a collision-limit estimate on CCSD(T)//PBE0-D3(BJ) predicts that the gas-phase reaction ZrCl2(NMe2)2 → ZrCl2(NMe2) + NMe2 (remark: not checked against measurements) has an upper limit of log10 k∞ (k∞ in s⁻¹) at 200 °C of -22.4, an upper limit of log10 k∞ (k∞ in s⁻¹) at 300 °C of -15.1 and an upper limit of log10 k∞ (k∞ in s⁻¹) at 400 °C of -10.0.

a collision-limit estimate on r2SCAN-D4//PBE0-D3(BJ) gives the gas-phase reaction CI → C + I (remark: not checked against measurements) an upper limit of log10 k∞ (k∞ in s⁻¹) at 200 °C of -16.0, an upper limit of log10 k∞ (k∞ in s⁻¹) at 300 °C of -10.5 and an upper limit of log10 k∞ (k∞ in s⁻¹) at 400 °C of -6.7.